DFT results

- rhombohedral As2Te3, Ag_{As} defect, 1/14 substitution: SevenNet-l3i5+D3(BJ) (machine-learned potential) substitutional energy -0.2 eV
- β-BaO14P4V2, S_{O} defect (site 5 of 7), 1/28 substitution: DFT-HSE06 (remark: doubtful: it includes the strain energy of another functional's geometry) substitutional energy 3.4 eV
- Hf2TiPd2Ni2Sb4 [P1], Ag substituting for Ni (site 1 of 2), 1 in 6: DFT-HSE06 substitutional energy 1.7 eV
- Ca5Zn3 [Fmmm], Ag substituting for Zn (site 2 of 3), 1 in 12: DFT-HSE06 substitutional energy -0.2 eV
- F2MnSr2Te2 [P-4m2], Cu_{Mn} defect, 1/4 substitution: DFT-HSE06 substitutional energy 1.8 eV
- RbSe [P31m], K substituting for Rb (site 1 of 2), 1 in 18: WC (remark: doubtful: it includes the strain energy of another functional's geometry) substitutional energy 0.0 eV
- BiSb3Se6 [P21/m], Br substituting for Se (site 4 of 6), 1 in 24: DFT-r2SCAN (remark: doubtful) substitutional energy 0.0 eV
- Ag5MgY2 [I4/mmm], Zr_{Y} defect, 1/8 substitution: MACE-MPA-0 (machine-learned potential) substitutional energy 0.8 eV
- CoLa5Sn [P4/mmm], Rh_{Co} defect, 1/4 substitution: DFT-r2SCAN substitutional energy -1.7 eV
- YAg2Si2 [I4/mmm], Ti substituting for Y, 1 in 5: DFT-HSE06 substitutional energy 2.6 eV
- GaRh2Sc4 [R-3m], Zn_{Ga} defect, 1/4 substitution: DFT-PBEsol substitutional energy 0.6 eV
- Ir2PdZr [P4/mmm], W_{Zr} defect, 1/8 substitution: r²SCAN+rVV10 substitutional energy 2.2 eV
- HfNiSi2Ti [I-4m2], Nb_{Hf} defect, 1/5 substitution: PET-OMAD-S+D3(BJ) (machine-learned potential) substitutional energy 1.0 eV
- Bi3Pt2Te [P-3], P_{Te} defect, 1/6 substitution: r²SCAN+SOC (remark: doubtful: it includes the strain energy of another functional's geometry) substitutional energy 0.5 eV
- Sc3Se2 [Pnma], Zr_{Sc} defect (site 2 of 3), 1/24 substitution: DFT-r2SCAN substitutional energy 0.4 eV
- CsS2Yb [P63/mmc], Cl_{S} defect, 1/16 substitution: DFT-HSE06 substitutional energy -2.4 eV